First-principles data

PW91 run on (110)-oriented thortveitite-type O7V2Zn2 surface, 5.0 Å film finished: ionization energy = 7.35 eV
LDA run on wurtzite CdO [P63mc], (11-20) surface, 3.6 Å film finished: ionization energy = 5.98 eV
PBE0@PBE run on (110)-oriented orthorhombic CO3Sr surface [Pnma], 8.4 Å film finished: ionization energy = 7.14 eV
PBE+D3 run on InAlS3 [Cm], sheet, 2 layers (remark: doubtful) finished: ionization energy = 6.50 eV
r2SCAN run on (110)-oriented β-Lu2O7Si2 surface, 10.6 Å film finished: ionization energy = 6.93 eV
r2SCAN run on (010)-oriented monoclinic BaS2Sn surface [P21/c], 12.0 Å film finished: ionization energy = 3.84 eV
PBEsol run on (11-20)-oriented rhombohedral AlAsInP surface [R3m], 6.1 Å film finished: ionization energy = 5.31 eV
PBE run on (110)-oriented NaCl-type BaO surface, 11.9 Å film finished: ionization energy = 2.68 eV; vs observed: BaO (Fm-3m): ionisation energy = 5 eV (photoemission threshold)
optB88-vdW run on monoclinic Mo2S6W [Cm], 2D sheet, 3 layers (remark: doubtful) finished: ionization energy = 5.37 eV
HSE06@PBE run on CdHgS2 [R3m], (11-20) surface, 4.1 Å film finished: ionization energy = 6.32 eV
PBEsol run on RbGeCl3 [P21/m], (100) surface, 16.4 Å film finished: ionization energy = 5.82 eV
r2SCAN run on galena (PbS), (110) surface, 18.8 Å film finished: ionization energy = 4.25 eV; vs observed: PbS (Fm-3m): ionisation energy = 5 eV (photoemission threshold)
PBE run on Mg4SiGe [R-3m], (11-20) surface, 11.2 Å film finished: ionization energy = 3.95 eV
r2SCAN run on (010)-oriented monoclinic AlAsGaP surface [Cm], 5.9 Å film finished: ionization energy = 5.62 eV
optB88-vdW run on Hf4S12TiZr, 2D sheet finished: ionization energy = 6.69 eV
PBE run on (11-20)-oriented rhombohedral ordered AlP0.4As0.6 surface [R3m], 6.0 Å film finished: ionization energy = 5.42 eV
HSEsol run on HfSnS4 [P2/m], sheet, 1 layer finished: ionization energy = 7.24 eV
RPBE run on (11-20)-oriented trigonal C2Si surface [P-3m1], 4.4 Å film finished: ionization energy = 4.65 eV
PBE+D3(BJ) run on (110)-oriented B3 AlP surface, 11.7 Å film finished: ionization energy = 5.72 eV
HSE06 run on Hf3S4Se2, neutral S-on-Se antisite (site 1 of 2) in a sheet, 27-atom cell finished: ionization energy = 6.58 eV
r2SCAN run on (010)-oriented monoclinic ordered In0.8Al0.2Sb surface [Cm], 9.1 Å film finished: ionization energy = 4.86 eV
PBE0@PBE run on PtS3SeSn, 2D sheet finished: ionization energy = 6.67 eV
rSCAN run on hexagonal MoSeTe [P63mc], 2D sheet, 1 layer (remark: doubtful) finished: ionization energy = 4.95 eV
PBE run on 3R-MoSSe [R3m], 2D sheet, 2 layers (remark: doubtful) finished: ionization energy = 4.40 eV
PBE run on (111)-oriented diamond-cubic Ge surface [Fd-3m], 16.4 Å film, hydrogen-capped finished: ionization energy = 4.38 eV
HSE06@PBE run on (010)-oriented monoclinic Ge2N4Si surface [P21/m], 7.6 Å film finished: ionization energy = 6.77 eV
PBE+D3(BJ) run on (100)-oriented orthorhombic AsBInP surface [Pmn21], 7.4 Å film finished: ionization energy = 5.17 eV
LDA run on trigonal SSeSn [P3m1], 2D sheet, 3 layers (remark: doubtful) finished: ionization energy = 6.04 eV
HSE06@PBE run on r-BN [R3m], 2D sheet, 4 layers (remark: doubtful) finished: ionization energy = 6.29 eV
HSE06@PBE run on Bi2S3Sb2SeTe2, 2D sheet finished: ionization energy = 5.57 eV
PBEsol run on (001)-oriented rock-salt OZn surface [Fm-3m], 19.2 Å film finished: ionization energy = 5.17 eV; vs observed: OZn (P63mc): ionisation energy = 7.3 eV (n-type, depends on adsorbed gases)
PBE run on (010)-oriented m-HfO2 surface, 5.2 Å film finished: ionization energy = 3.90 eV